r²SCAN gives Ho5S7 (holmium sulfide) (No. 12) (remark: 4f moments left out) a magnetic moment of 0.00 μB per atom.